DFT results

Compound  Space group  System  Method  Remark  Result
Ge  Fd-3m  cleavage on the (111) plane, cut between atomic planes 2.46 Å apart, reconstructed in a cell of 4.02 × 6.96 Å  r2SCAN meta-GGA  not checked against measurements  relaxed work of separation (both faces together, for the lowest structure found in r2SCAN) 2.26 J/m²
elemental ruthenium  P6₃/mmc, No. 194  (0001) cleavage through a layer of substitutional Hf on Ru sites, hafnium sheet concentration 3.95/nm², equivalent to 1 in every 4 primitive planar cells, neutral supercell, split at an interlayer distance of 2.13 Å  RPBE on rescaled r2SCAN geometries  not checked against measurements  relaxed work of separation (both faces together) 4.47 J/m²
Cu₃Sn  Pmmn, No. 59  cleavage along the (100) plane, D0a structure, axes b < c < a, with a stepped cut in a cell of 4.28 × 9.56 Å  RPBE on rescaled r2SCAN geometries  not checked against measurements  relaxed work of separation (both faces together, for the lowest structure found in r2SCAN) 1.56 J/m²
GaNi  Pm3̄m, No. 221  cleavage along the (111) plane, split across an interplanar gap of 0.83 Å, exposing gallium on one face and nickel on the opposite face  PBEsol on rescaled r2SCAN geometries  not checked against measurements  relaxed work of separation (both faces together, in the 1×1 cell) 3.34 J/m²; rigid work of separation (both faces together, unrelaxed) 3.84 J/m²; peak traction (in rigid separation, estimated at r2SCAN's peak opening) 21.5 GPa